DFT results

Within r²SCAN + Boltzmann transport with a constant relaxation time, BaCdGe (P6₃/mmc, #194) (cell and coordinates from the r²SCAN meta-GGA) (remark: this method missed its lab check on Hall coefficients for a constant mean free path; its Fermi surface is small, so slight doping could change this greatly; the mean Hall coefficient's sign depends on the scattering that is assumed; so anisotropic that a polycrystal's value can lie far from the mean) is found to have an ordinary low-field Hall coefficient R_H for B ∥ a at 295 K (negative for electrons) of 142 ×10⁻¹⁰ m³/C, a weak-field ordinary Hall constant at 295 K for a c-axis field (positive if hole-like) of 673 ×10⁻¹⁰ m³/C and a directionally averaged low-field Hall coefficient R_0 at T = 295 K of 319 ×10⁻¹⁰ m³/C.